DFT results

Calculations on HgAs₂ (space group #164) with DFT (r2SCAN) yield a volume of 28.4 Å³ per atom.
Calculations on CaV₂O₉P₂ (space group #62) (transition: Curie) with HSE06 fit to orders yield a mean-field Curie temperature by the fit to orders in HSE06 of 68 K, a Curie-Weiss temperature by the fit to orders in HSE06 of 67 K and a magnon bandwidth by the fit to orders in HSE06 of 32 meV.
Calculations on calcite-type scandium borate with DFT (r2SCAN) yield an electronic permittivity by r2SCAN of 3.63.
Calculations on wurtzite gallium arsenide (space group #186) with DFT (r2SCAN) yield a density of 5.28 g/cm³, an energy above competing phases of 11 meV/atom and a cohesive energy of 3.30 eV/atom. Experimentally, GaAs (F-43m) has a density of 5.31 g/cm³ (crystalline) and a cohesive energy of 651 kJ/mol (298 K, from formation enthalpies).
Calculations on Al₂Pd (space group #225) with MS2 yield a volume of 17.1 Å³ per atom.
With DFT (r2SCAN), we obtain for Ti₄FeS₈ (space group #12) a largest atomic moment of 3.16 μB, a magnetisation of 0.12 T, a size of the spin polarisation at Fermi level of 54 % and a lead of parallel spins over the best other order of 6 meV per magnetic atom.
Calculations on Li₃SbSe₄ (space group #121) with derived from r2SCAN and from the RPA on the volume (on r2SCAN's orbitals) yield a shrinkage by the RPA of 2.2 %.
With r2SCAN+U+rVV10, we obtain for Ni4(PO4)3 (space group I-42d) a volume of 10.1 Å³ per atom.
With DFT (r2SCAN), we obtain for a (111)-oriented surface of VMgO₃ (space group #63) an ionization potential of 4.43 eV.
With DFT (r2SCAN), we obtain for CaIn (space group I4/mmm) a formation energy of -0.59 eV per atom.
With DFT (r2SCAN), we obtain for GaMn₃ (space group #225) a calculated band gap of 0.00 eV. Experiment gives GaMn3 (tetragonal DO22, I4/mmm) a band gap of 0 eV (a metal, no gap).
With DFT (r2SCAN), we obtain for K₃I₂Br (space group #164) a bulk modulus of 13 GPa.
Calculations on kesterite ZnAg₂GeS₄ (space group #82) with DFT (r2SCAN) yield a net magnetic moment of 0.00 μB per atom.
With DFT-PBEsol, we obtain for Al₄Ba (space group #139) a calculated band gap of 0.00 eV.
Calculations on Re3Fe (space group Pm-3m) with r2SCAN+DMFT at 600 K with a fixed double counting, paramagnetic yield a paramagnet's gap by DMFT of 0.0 eV, a mass enhancement by DMFT of 1.41, an electronic heat capacity coefficient γ by DMFT, per formula unit of 10.6 mJ/(mol K²), a largest instantaneous local moment along one axis by DMFT of 1.86 μB and a paramagnet's largest lasting local moment along one axis by DMFT of 0.57 μB.
With a photovoltaic cell's simulation (drift-diffusion, with HSE06's gap and AMSET on r2SCAN's bands), we obtain for GaYTe₃ (space group #36) a cell efficiency under the laser at 520 nm of 14.7 %, a fill factor under the laser at 520 nm of 73 %, a short-circuit current per watt under the laser at 520 nm of 404 mA/W and an open-circuit voltage under the laser at 520 nm of 0.50 V.